Calculated properties

1. WSSe, free-standing 2D crystal: GGA-PBE unit-cell edge length a 3.252 Å, separation of the outermost nuclei along the surface normal 3.250 Å
2. rhombohedral Sn2K2O3 [R-3m], Sb atom occupying a Sn lattice site (SbSn), on 1 of 8 sublattice sites: HSE (remark: doubtful) calculated maximum bandgap in the neighbourhood of the Fermi energy 1.233 eV, total spin moment per cell 1 Bohr magnetons
3. HfZrCl8 [P1], S substituting for Cl (site 4 of 4), 1 in 24: PBE+D3(BJ) total spin moment per cell 1.002 Bohr magnetons, largest local spin magnetic moment μ_spin 0.472 Bohr magnetons
4. TiPtSi [Pnma], neutral Ti-on-Pt antisite, 24-atom cell, from the pure elements: PW91 (remark: doubtful: it includes the strain energy of another functional's geometry) formation energy 1.3 eV